According to r2SCAN+rVV10, BiCu2Se3 (C2/m, no. 12) has an electric field gradient Vzz at Bi of 7.13 ×10²¹ V/m², an asymmetry parameter of the electric field gradient at Bi of 0.69, an absolute value of eQV_zz/h at the bismuth nucleus of 72.8 MHz and a highest nuclear quadrupole resonance frequency of bismuth of 11.7 MHz. At the r2SCAN+rVV10 level, CsRbGeTeS2 (C2/m, no. 12) shows an electric field gradient Vzz at Cs of -6.02 ×10²¹ V/m², an asymmetry parameter of the electric field gradient at Cs of 0.91, an absolute value of eQV_zz/h at the cesium nucleus of 0.500 MHz, a highest nuclear quadrupole resonance frequency of cesium of 0.097 MHz, an electric field gradient Vzz at Rb of -2.74 ×10²¹ V/m² and an asymmetry parameter of the electric field gradient at Rb of 0.95. At the DFT-r2SCAN level, NiSnTe (Pmn2_1, no. 31) shows an electric field gradient Vzz at Ni of 0.34 ×10²¹ V/m², an asymmetry parameter of the electric field gradient at Ni of 0.02, an absolute value of eQV_zz/h at the nickel nucleus of 1.34 MHz, a highest nuclear quadrupole resonance frequency of nickel of 0.671 MHz, an electric field gradient Vzz at Sn of 15.9 ×10²¹ V/m² and an asymmetry parameter of the electric field gradient at Sn of 0.55. According to r2SCAN+U, Ba2FeSnO6 (Fm-3m, no. 225) has an electric field gradient Vzz at Ba of 0.00 ×10²¹ V/m², an electric field gradient Vzz at Fe of 0.00 ×10²¹ V/m², an electric field gradient Vzz at Sn of 0.00 ×10²¹ V/m², an electric field gradient Vzz at O of 12.6 ×10²¹ V/m², an asymmetry parameter of the electric field gradient at O of 0.00 and an absolute value of eQV_zz/h at the oxygen nucleus of 7.77 MHz. According to r2SCAN+rVV10, BiSn5Se6 (C2/m, no. 12) has an electric field gradient Vzz at Bi of -23.6 ×10²¹ V/m², an asymmetry parameter of the electric field gradient at Bi of 0.48, an absolute value of eQV_zz/h at the bismuth nucleus of 241 MHz and a highest nuclear quadrupole resonance frequency of bismuth of 39.3 MHz. According to r2SCAN+rVV10, Cs2RbInSb2 (Ibam, no. 72) has an electric field gradient Vzz at Sb of -26.3 ×10²¹ V/m², an asymmetry parameter of the electric field gradient at Sb of 0.17, an absolute value of eQV_zz/h at the antimony nucleus of 346 MHz and a highest nuclear quadrupole resonance frequency of antimony of 103 MHz. At the DFT-r2SCAN level, NbCuGe (Pnma, no. 62) shows an electric field gradient Vzz at Nb of 2.57 ×10²¹ V/m², an asymmetry parameter of the electric field gradient at Nb of 0.52, an absolute value of eQV_zz/h at the niobium nucleus of 19.9 MHz, a highest nuclear quadrupole resonance frequency of niobium of 3.25 MHz, an electric field gradient Vzz at Cu of 1.06 ×10²¹ V/m² and an asymmetry parameter of the electric field gradient at Cu of 0.58. According to r2SCAN+U, CoGa2GeO6 (C2/c) has an electric field gradient Vzz at Co of 10.6 ×10²¹ V/m², an asymmetry parameter of the electric field gradient at Co of 0.45, an absolute value of eQV_zz/h at the cobalt nucleus of 107 MHz, a highest nuclear quadrupole resonance frequency of cobalt of 22.6 MHz, an electric field gradient Vzz at Ga of -5.51 ×10²¹ V/m² and an asymmetry parameter of the electric field gradient at Ga of 0.70. According to r2SCAN+rVV10, C14H14Cu2I2N4 (C2/c, no. 15) has an electric field gradient Vzz at I of 31.1 ×10²¹ V/m², an asymmetry parameter of the electric field gradient at I of 0.42, an absolute value of eQV_zz/h at the iodine nucleus of 518 MHz and a highest nuclear quadrupole resonance frequency of iodine of 150 MHz. At the DFT-r2SCAN level, VMnAl (I4mm, no. 107) shows an electric field gradient Vzz at V of 1.09 ×10²¹ V/m², an asymmetry parameter of the electric field gradient at V of 0.00, an absolute value of eQV_zz/h at the vanadium nucleus of 1.37 MHz, a highest nuclear quadrupole resonance frequency of vanadium of 0.294 MHz, an electric field gradient Vzz at Mn of -1.11 ×10²¹ V/m² and an asymmetry parameter of the electric field gradient at Mn of 0.00. According to DFT-r2SCAN, Cu4GaSn (Cmcm) has an electric field gradient Vzz at Ga of 4.49 ×10²¹ V/m², an asymmetry parameter of the electric field gradient at Ga of 0.26, an absolute value of eQV_zz/h at the gallium nucleus of 18.6 MHz, a highest nuclear quadrupole resonance frequency of gallium of 9.40 MHz, an electric field gradient Vzz at Sn of -14.7 ×10²¹ V/m² and an asymmetry parameter of the electric field gradient at Sn of 0.15. At the r2SCAN+U level, Rb2Np(PO4)2 (P-3, no. 147) shows an electric field gradient Vzz at Rb of -3.88 ×10²¹ V/m², an asymmetry parameter of the electric field gradient at Rb of 0.00, an absolute value of eQV_zz/h at the rubidium nucleus of 12.5 MHz, a highest nuclear quadrupole resonance frequency of rubidium of 6.27 MHz, an electric field gradient Vzz at P of -2.67 ×10²¹ V/m² and an asymmetry parameter of the electric field gradient at P of 0.00.